Calculated properties

crystal & symmetry & system & method & remark & result \\
\hline
InP(110) at zero adsorbate coverage & - & etch step *InCl2 + Cl2(g) → *InCl2-Cl + Cl (on 1 P), where Cl is shared with In (Cl2 splitting its Cl-Cl bond; once the site has reacted with 2 Cl2), 1.47 nm² cell & transition-state theory on r2SCAN+rVV10 & not checked against measurements; a barrierless path may exist; a higher saddle may lie on the way; a lower path may exist; the reference surface relaxed to a lower form; the saddle covers only a later part of the step & log10 of the rate constant of crossing the barrier in s⁻¹ (from the start of the path, 25 °C) -3.8; log10 of the rate constant of crossing the barrier in s⁻¹ (from the start of the path, 250 °C) 3.1; log10 of the rate constant of crossing the barrier in s⁻¹ (from the start of the path, 600 °C) 6.8 \\
HfO$_{2}$($\bar{1}$11) (monoclinic, fluorinated, F coverage 18.3 nm⁻²) & - & surface F atom (bonded to 3 Hf; 3.5 Å below the adsorbate-free surface's top heavy atom; one of 2 alike) beside intact adsorbed AlEt3, coverage 0.76 per nm² & HSE06 ΔSCF on r2SCAN+rVV10 geometries & its lab check passed, but had no case like this; the surface is metastable, as it has a lower form; partly dissociated, with a bond stretched by over 18%; a bond of the surface opens & core-level F 1s binding energy (from the vacuum level of the adsorbate-free surface, calibrated to one measured line) 692.92 eV \\
solid CB4F6O (SMILES [O+]#C[B-](B(F)F)(B(F)F)B(F)F) & - & molecular crystal, space group P21/c, 8 formula units per primitive cell & r2SCAN-D4//rev-vdW-DF2 & the same calculation in rev-vdW-DF2 missed its lab check on differences between like compounds & static sublimation energy (no vibrations) 77.7 kJ/mol; sublimation enthalpy at 298 K 73.1 kJ/mol; D4 dispersion part of the static sublimation energy 28.5 kJ/mol \\
protolysis of Pt(MeCp)Me3 with CH$_{3}$CH$_{2}$OH in the gas phase, yielding Pt(CH$_{3}$CH$_{2}$O)(CH$_{3}$)$_{3}$ + MeCpH & - & MeCpH: 1-methylcyclopentadiene & transition-state theory with Eckart tunneling on ωB97M-V//ωB97X-D3(BJ) & this method missed its lab check on rates & log10 of the rate constant in cm³ molecule⁻¹ s⁻¹ (100 °C, high-pressure limit) -29.3; log10 of the rate constant in cm³ molecule⁻¹ s⁻¹ (200 °C, high-pressure limit) -25.7; log10 of the rate constant in cm³ molecule⁻¹ s⁻¹ (300 °C, high-pressure limit) -23.9; log10 of the rate constant in cm³ molecule⁻¹ s⁻¹ (400 °C, high-pressure limit) -22.6 \\
zinc-blende carborundum & - & Au$_\text{Si}$ defect, net spin 2 μB at charge +1 and 3 μB at charge 0 & HSE06 hybrid DFT & - & transition level above valence band (+1/0) 0.55 eV; transition level below conduction band (+1/0) 1.67 eV \\
amorphous In-Ga-Zn oxide (In:Ga:Zn = 1:3:2) & - & Zn atom (bonded to 3 O and 1 H; to 3 O without the defect; 2.00 Å from the defect) at interstitial H (charge -1; as H on metal; nearest metals Zn at 1.8 Å, In at 2.0 Å, Zn at 2.0 Å, Ga at 3.1 Å and Zn at 3.6 Å) & LAK on r2SCAN geometries & such values missed their lab check; a learned potential made the glass; usually not the lowest form at this charge; includes a lasting rearrangement of the glass & quadrupole coupling C_Q of ⁶⁷Zn -43.0 MHz \\
amorphous mixed oxide of indium, gallium and zinc in the atomic proportions 2:1:3 & - & O atom (bonded to 3 In and 1 Ga at 1.91 to 2.30 Å), defect-free, quenched sample 6 & r2SCAN with semicore states & such values missed their lab check; a learned potential made the glass & quadrupole coupling C_Q of ¹⁷O 2.99 MHz \\
MoO(PhEt) adsorbed on Mo(321) precovered with 13.2 O per nm² & - & 1.67 nm² cell, PhEt: ethylbenzene & rev-vdW-DF2 & this method missed its lab check on clean surfaces; the layer has a lower arrangement that the search missed & formation energy (against Mo(s), CH4(g), H2O(g) and H2(g)) 4.44 eV \\
α-germanium(II) selenide & Pnma, #62 & In$_\text{Ge}$ defect, with the pure elements as reservoirs & HSE06 hybrid DFT & not checked against measurements & formation energy with Fermi level in mid gap -0.21 eV \\
Si(100)-(2×1), with one F on each dimer atom & - & reacted SiH3(NiPr2) (split into C6H16FNSi (with F from the slab, with no bond to the surface) and H (on Si)), coverage 0.85 per nm² & r2SCAN on r2SCAN+rVV10 geometries & other products may be lower & shift of the vacuum level by the adsorbate (relative to the adsorbate-free surface) -0.92 eV \\
amorphous InZnO_x (In/Zn = 1/2) & - & O atom (of a hydroxyl; neighbours In at 2.15 Å (which has 6 O), In at 2.16 Å (5 O); H at 1.005 Å; 1.01 Å from the defect) at interstitial H (charge +1; as a hydroxyl; nearest metals Zn at 2.2 Å, In at 2.5 Å, In at 2.7 Å, Zn at 2.8 Å and Zn at 2.9 Å) & r2SCAN meta-GGA & not checked against measurements; a learned potential made the glass; without the cell's charged background, about 0.2 eV higher per unit of positive charge; with the core hole its sign may differ & initial-state O 1s binding-energy shift (relative to its element's mean in the defect-free film) 0.11 eV; initial-state O 1s binding-energy shift (relative to the same atom without the defect) 0.52 eV \\
(100) surface of LiF & - & ligand transfer F* + Ga(CH3)3 → CH3* + GaF(CH3)2, which hands CH3 to a top Li atom (originally bonded to 5 F), 1.18 nm² cell & ωB97M-V//r2SCAN+rVV10 & r2SCAN+rVV10 missed its lab check on barriers; a higher saddle may lie on the way; no saddle was found; the ligand ends on another atom & overall barrier (largest rise from any state to a later one, desorption included) 2.96 eV \\